Compound  Space group  Case  Functional  Calculated lowest direct bandgap [eV]
CaC2-I  I4/mmm  -3% uniaxial strain along [110]  PBE0@PBE  4.301